Compound  Symmetry  Functional  Formation enthalpy [eV per atom]
In$_{4}$Se$_{3}$  R-3m, No. 166  r2SCAN  -0.49